DFT results

crystal & space group & system & method & result \\
\hline
Ti$_2$NbAl$_3$ intermetallic & No. 65 & Al-site In (next to 4 Al, 2 Nb and 6 Ti), 1 out of 18 & DFT-PBEsol & density of states within about 0.4 eV of the Fermi level 0.683 states/eV per atom \\
Sc5GeSe5 & P-1 & - & r2SCAN+rVV10 & density of states within about 0.4 eV of the Fermi level 0.244 states/eV per atom \\
lanthanum rhodium aluminum germanide La$_3$RhAl$_3$Ge$_2$ & No. 157 & neutral La vacancy, 27 atoms per supercell & DFT-PBEsol & density of states within about 0.4 eV of the Fermi level 0.467 states/eV per atom \\
V$_4$MoCr$_3$ intermetallic & No. 47 & - & DFT-r2SCAN & density of states within about 0.4 eV of the Fermi level 0.959 states/eV per atom \\
Sc$_{18}$Ni$_6$PtAu$_{11}$ intermetallic & No. 157 & - & r2SCAN+rVV10 & density of states within about 0.4 eV of the Fermi level 0.668 states/eV per atom \\
BaPd$_2$Al$_3$ intermetallic & No. 191 & Pd-site Cu, 1 out of 12 & DFT-PBEsol & density of states within about 0.4 eV of the Fermi level 0.603 states/eV per atom \\
Y6AsSe5 & C2/m & - & GAM & density of states within about 0.4 eV of the Fermi level 0.448 states/eV per atom \\
YRhGe & Pnma & neutral H interstitial, 24-atom cell & DFT-r2SCAN & density of states within about 0.4 eV of the Fermi level 0.466 states/eV per atom \\
titanium niobium silicide Ti$_2$NbSi$_6$ & No. 21 & Si-site As (14-fold site), 1 out of 24 & DFT-HSE06 & density of states within about 0.4 eV of the Fermi level 0.231 states/eV per atom \\
hafnium tungsten silicide HfWSi & No. 62 & Si-site Ga, 1 out of 8 & DFT-PBEsol & density of states within about 0.4 eV of the Fermi level 0.359 states/eV per atom \\
Hf$_3$SSe$_3$Te$_2$ & No. 156 & S-site Sb, 1 out of 4 & rVV10 & density of states within about 0.4 eV of the Fermi level 0.244 states/eV per atom \\
tantalum boride Ta$_3$B$_2$ & No. 127 & Ta-site Ni (6-fold site), 1 out of 18 & DFT-HSE06 & density of states within about 0.4 eV of the Fermi level 0.263 states/eV per atom \\
francium arsenide Fr$_3$As & No. 194 & neutral O in an interstitial position, 24 atoms per supercell & DFT-PBEsol & density of states within about 0.4 eV of the Fermi level 0.995 states/eV per atom \\
CaMgY2 & P4mm & neutral Y-on-Mg antisite, 32-atom cell & DFT-r2SCAN & density of states within about 0.4 eV of the Fermi level 1.288 states/eV per atom \\
ScGe & Pnma & neutral Ge interstitial, 32-atom cell & DFT-PBEsol & density of states within about 0.4 eV of the Fermi level 0.515 states/eV per atom \\
BaAg$_2$Bi$_2$ intermetallic & No. 2 & Ag-site Zn (6-fold site), 1 out of 12 & DFT-PBEsol & density of states within about 0.4 eV of the Fermi level 0.276 states/eV per atom \\
La2Pt4AlGe3 & P-4m2 & neutral Pt vacancy (site 1 of 3), 30-atom cell & r2SCAN+SOC & density of states within about 0.4 eV of the Fermi level 0.487 states/eV per atom \\
NiAs-type titanium monoselenide & - & Ti-site Zr, 1 out of 18 & DFT-r2SCAN & density of states within about 0.4 eV of the Fermi level 0.665 states/eV per atom \\
BaAgZn2 & R-3m & neutral B interstitial, 32-atom cell & DFT (LDA) & density of states within about 0.4 eV of the Fermi level 0.591 states/eV per atom \\
platinum tantalum sulfide PtTa$_2$S$_6$ & No. 12 & S-site P (site 1 of 3), 1 out of 18 & rVV10 & density of states within about 0.4 eV of the Fermi level 0.193 states/eV per atom \\
PtAl$_3$InGa intermetallic & No. 24 & - & DFT-r2SCAN & density of states within about 0.4 eV of the Fermi level 0.262 states/eV per atom; energy of mixing from PtAl4Ga and PtIn4Ga in the P4/mmm structure 41.61 meV/atom \\
Fe$_2$Pt$_3$Ni$_3$ intermetallic & No. 98 & - & DFT-HSE06 & density of states within about 0.4 eV of the Fermi level 0.235 states/eV per atom; spin polarisation near the Fermi level -28.74 %; largest spin moment on one atom 3.634 μB \\
Ir$_2$Cu$_3$Al$_5$ intermetallic & No. 12 & Cu-site Zn (10-fold site), 1 out of 12 & DFT-r2SCAN & density of states within about 0.4 eV of the Fermi level 0.299 states/eV per atom \\
Sr3Cu2Zn2As4 & P-3m1 & neutral Cu-on-As antisite (3-fold site), 33-atom cell & DFT-PBEsol & density of states within about 0.4 eV of the Fermi level 0.212 states/eV per atom \\
MoPd$_9$Ag$_2$ intermetallic & No. 123 & neutral O in an interstitial position, 24 atoms per supercell & DFT-HSE06 & density of states within about 0.4 eV of the Fermi level 0.472 states/eV per atom \\
gold & No. 229 & substitutional Ti impurity, 1 out of 32 & DFT-PBEsol & density of states within about 0.4 eV of the Fermi level 0.316 states/eV per atom \\
Pd$_5$Al$_2$ intermetallic & No. 15 & - & DFT-r2SCAN & density of states within about 0.4 eV of the Fermi level 0.369 states/eV per atom \\
Mg$_3$Y$_3$Pt$_2$Al intermetallic & No. 157 & Y-site La, 1 out of 9 & DFT-HSE06 & density of states within about 0.4 eV of the Fermi level 0.570 states/eV per atom \\
iridium diboride & No. 59 & - & r2SCAN+rVV10 & density of states within about 0.4 eV of the Fermi level 0.263 states/eV per atom \\
Cr$_2$PtRh$_5$ intermetallic & No. 123 & far configuration & DFT-PBEsol & density of states within about 0.4 eV of the Fermi level 0.971 states/eV per atom; spin polarisation near the Fermi level 38.36 %; net spin moment of the cell 5.762 μB; largest spin moment on one atom 1.900 μB; interaction energy of the pair (negative for attraction) 0.017 eV \\
Pd3Pt2NiGe3 & Pm & Ir substituting for Pt (4-fold site), 1 in 8 & DFT-r2SCAN & density of states within about 0.4 eV of the Fermi level 0.289 states/eV per atom \\
La$_2$Pd$_3$InSn$_4$ intermetallic & No. 115 & neutral In interstitial, 30 atoms per supercell & MS-B86bl & density of states within about 0.4 eV of the Fermi level 0.405 states/eV per atom \\